DFT results

## TiCrRu4Ir2 (Cmmm)
rMS-RPBEl results
theoretical band gap: 0.0 eV